{"compound": "actinium oxybromide", "space_group": "P4/nmm", "method": "HSE06", "theoretical Eg (direct) [eV]": 5.46}
{"compound": "GeLiLuO4", "space_group": "Cmcm", "method": "HSE06", "theoretical Eg (direct) [eV]": 5.04}